Calculated properties

Task: estimate the RPBE on r²SCAN+rVV10 geometries result for a RuAl(110)/Pca2_1-Hf0.5Zr0.5O2(001)/RuAl(110) heterostructure under short-circuit boundary conditions (film 8 cation planes thick, ordered alloy, RuAl (CsCl type) coherently strained to the film, abrupt single-domain model, polarization relative to cubic fluorite, top interface with 1/2 O added per outermost cation, polarized toward the top interface) (remark: not checked against measurements).
Answer: shift of the top interface's electron barrier from the stoichiometric interface's -0.02 eV

Task: estimate the TASK on r²SCAN+rVV10 geometries result for a polar o-phase (Pca21) Hf0.5Zr0.5O2 (001) layer between two grounded Si-terminated CoSi2 (001) contacts (8 cation planes thick, ordered alloy, fluorite-type CoSi2 strained to fit the film, abrupt single-domain model, polarization counted from cubic fluorite, with 1/2 O added and 1/2 H added for each outermost cation at its top interface, polarized away from the top interface) (remark: not checked against measurements; the electrode is strained by up to 5.1%; an electrode reconstructed).
Answer: shift of the top interface's electron barrier from the stoichiometric interface's 1.02 eV

Task: estimate the PBEsol on r²SCAN+rVV10 geometries result for a ferroelectric o-phase (Pca21) HfO2 (111) layer between two grounded Ru (0001) contacts (6 cation planes thick, hcp Ru strained to fit the film, abrupt single-domain model, polarization counted from cubic fluorite, with 1/2 H added for each outermost cation at its top interface, polarized away from the top interface) (remark: not checked against measurements).
Answer: shift of the top interface's electron barrier from the stoichiometric interface's 0.11 eV

Task: estimate the LDA on r²SCAN+rVV10 geometries result for a wurtzite-phase Al0.67Sc0.33N(0001) layer between two molybdenum (110) contacts held at the same potential (8 cation planes thick, ordered alloy with zigzag chains of the rarer cation, bcc Mo strained to fit the film, single domain, with Y in place of all the outermost cations at its top interface, polarized away from the top interface) (remark: not checked against measurements; carriers spilled into the film in r2SCAN+rVV10, so barriers and fields reflect a pinned band edge, not the interface).
Answer: shift of the top interface's electron barrier from the stoichiometric interface's -1.27 eV

Q: What does RPBE on r²SCAN+rVV10 geometries give for a shorted metal-ferroelectric-metal structure of Pca2_1 Hf0.5Zr0.5O2(001) with Ti-terminated TiN(111) as top and bottom electrodes (8 cation planes thick, ordered alloy, rock-salt TiN strained to fit the film, abrupt single-domain model, polarization counted from cubic fluorite, with V in place of all the outermost cations and 1/2 O added for each outermost cation at its top interface, polarized away from the top interface) (remark: not checked against measurements; some inner layers became distorted; sensitive to spin; the reference film became distorted at an interface)?
A: The shift of the top interface's electron barrier from the stoichiometric interface's is 1.15 eV.